The reaction PhCOOH → C7H5O2* + H* (by C-H scission; PhCOOH = benzoic acid) on Mo(110) (clean surface) (lateral cell area: 1.12 nm²) was studied in r2SCAN+rVV10, where its net Bader charge of the reacting Mo atom at the TS equals 0.32 e, its net Bader charge of the reacting C atom at the TS equals -0.42 e and its net Bader charge of the reacting H atom at the TS equals -0.16 e.
electron ionization of gaseous BiI with loss of a neutral iodine atom to leave Bi⁺ + 2e⁻ was studied in r2SCAN-D4//ωB97X-D3(BJ) (remark: not checked against measurements; an atom's spin-orbit lowering may be too small), where its thermochemical reaction threshold ΔE(0 K) equals 9.68 eV.
Al2NiSc (space group Cmcm) was studied in r²SCAN (remark: not checked against measurements), where its aa component of the squared intraband plasma frequency, (ħω_p,aa)² equals 23.8 eV², its squared Drude plasma frequency (ħω_p)² along b equals 16.2 eV² and its c-axis Drude plasma energy squared equals 9.88 eV².
the reaction Zn(C2H5)(acac)* → Zn(C2H5)* + acac* on Cu(111) (acac: acetylacetonate) was studied in rev-vdW-DF2, where its transition-state Zn–O bond length for the bond being broken equals 2.46 Å, its ν‡ (magnitude of the imaginary frequency, fixed slab) equals 47 cm^-1, its net adsorbate charge at the transition state from Bader analysis equals -0.38 e and its zero-point energy correction to the forward activation energy equals -0.01 eV.
LiNbO3 (space group No. 161) (LiNbO3-type crystal, [10-1-1] tensile test, cell otherwise free to relax) was studied in r²SCAN, where its effective elastic modulus of the slowest sound wave at tensile strain ε = 8.8% equals 7.5 GPa.
the transition state in the aqueous cleavage of the Ge-H bond of GeH(GeH3)2-H (a cluster model of germanium) by HF2⁻ (4 further explicit waters, etchant at 1 mol/L, direct path with no adduct; at this point: Ge-F forms, Ge-H breaks and H transfer) was studied in B3LYP-D4/C-PCM, where its Ge–H(leaving group) distance equals 1.944 Å, its unsigned wavenumber of the imaginary mode equals 535 cm^-1, its incipient Ge–F bond length equals 2.028 Å and its attack angle relative to the bond to the leaving group equals 175 °.
the gas-phase reaction Al(CH3CH(CH3)O)(CH3)2 + SiH(NH2)3 → AlH(CH3)2 + Si(NH2)3(OCH(CH3)2) (second reactant: a molecular model of a hydride on nitride; surface modeled: silicon nitride) was studied in transition-state theory with Eckart tunneling on PBE0-D3(BJ)//ωB97X-D3(BJ) (remark: not checked against measurements; overstated, as the saddle lies below the reactants), where its log₁₀ of the rate coefficient in cm³ molecule⁻¹ s⁻¹ at 100 °C in the high-pressure limit equals -15.9, its log₁₀ of the rate coefficient in cm³ molecule⁻¹ s⁻¹ at 200 °C in the high-pressure limit equals -16.1, its log₁₀ of the rate coefficient in cm³ molecule⁻¹ s⁻¹ at 300 °C in the high-pressure limit equals -16.2 and its log₁₀ of the rate coefficient in cm³ molecule⁻¹ s⁻¹ at 400 °C in the high-pressure limit equals -16.3.
SiCl4 on AlN(10-10) where each outermost Al holds one OH and each outermost N holds one H (non-dissociative adsorption, θ = 1.08 nm⁻²) was studied in ωB97M-V//r2SCAN+rVV10 (remark: not checked against measurements; the surface is metastable, as it has a lower form; at best metastable, as a reacted form is lower in r2SCAN+rVV10), where its electronic adsorption energy ΔE_ads, exothermic negative equals -0.71 eV.
An ordered alloy with tin at a site fraction x = 1/16 on the carbon sublattice of C (space group No. 227) (neutral C15Sn supercell, space group F-43m, uniaxial tension along [111], all other stress components relaxed) was studied in RPBE, where its tensile stress (true) at 6.2% extension equals 13.0 GPa and its tensile stress (true) at 7.5% extension equals 9.31 GPa.
Within optB88-vdW//rev-vdW-DF2, the dissociation step cyclo[CH2CH2CHCHCH]_ads → CpH_ads + H_ads on the RuAl(100) slab terminated by Al (remark: not checked against measurements) is found to have an energy of reaction with all species adsorbed separately of 0.03 eV.
polar orthorhombic (Pca21) HfO2 with Ti on 6.25% of the cation sites (coherently strained (001) film, 0% biaxial, disorder represented by one Hf30Ti2O64 quasirandom cell, single ferroelectric domain, 1-axis long, 3-axis parallel to the fluorite-referenced polarization) was studied in DFT-LDA (remark: not checked against measurements), where its out-of-plane d33,f of a substrate-clamped film equals -3.81 pm/V.
the gas-phase reaction H2O + Si(CH3)(OSiH3)3 → CH4 + Si(OH)(OSiH3)3 (second reactant: a molecular model of a methyl; surface modeled: a low-k organosilicate) was studied in ωB97X-D3(BJ), where its distance between the newly bonded H and C atoms in the first product equals 1.10 Å, its MBO(H–C) for the new bond in the first product equals 1.00, its length of the new silicon–oxygen bond in the second reaction product equals 1.63 Å, its Mayer bond order of the second product's new silicon–oxygen bond equals 1.34 and its Hirshfeld net atomic charge on the silicon atom at the site of reaction in the second product equals 0.61 e.